Computed values

Task: estimate the r2SCAN result for MoNb2 in I4/mmm, tetragonal.
Answer: atomic volume 17.1 Å³ per atom

Q: What does PBEsol+SOC give for Au2LaSrP2 in P-3m1, trigonal (fixed SrLaPt2P2 cell)?
A: The calculated Eg is 0.00 eV.

Task: estimate the r²SCAN+rVV10+SOC result for GeIn2Te4 in R3m, rhombohedral.
Answer: formation energy -0.28 eV per atom

Q: What does PBEsol give for Ca2SrF6 in P-31m, trigonal?
A: The atomic volume is 16.7 Å³ per atom.